| Crystal | System | Theory | Remark | Result |
|---|---|---|---|---|
| free-standing (101) slab of polar orthorhombic (Pca21) HfO2 with 4 cation layers | polar axis c, 1×2 cell, with 1 × (O²⁻ added on the positive face and O²⁻ taken off on the negative face) per 73 Å² cell | r²SCAN+rVV10 | not checked against measurements; it may have no barrier to the lower form; only metastable; the k-mesh can miss a band edge | electron affinity from the bulk CBM at the positive polar surface 2.11 eV; Eea relative to the bulk conduction-band edge (negatively polarised face) 2.13 eV |
| substrate-free ZrO2 film 6 cation layers thick, cut parallel to the (001) plane of the monoclinic P21/c crystal | with 1 × (3 O replaced by 2 N) on each face per 27 Å² cell | one-shot HSE06 on r²SCAN+rVV10 orbitals and geometries | not checked against measurements; the k-mesh can miss a band edge | electron affinity from the bulk CBM, averaged over both surfaces 3.32 eV |
| a free-standing (001) film of 4 cation layers cut from polar orthorhombic (Pca21) Hf0.5Zr0.5O2 | polar axis c, Hf and Zr in alternate planes, with 2 H2O taken up on each face and 1 × (H⁺ taken off on the positive face and H⁺ added on the negative face) per 26 Å² cell | one-shot HSE06 on r²SCAN+rVV10 orbitals and geometries | not checked against measurements; sensitive to the arrangement of H; the k-mesh can miss a band edge | electron affinity from the bulk CBM at the positive polar surface 1.00 eV; Eea relative to the bulk conduction-band edge (negatively polarised face) 0.58 eV |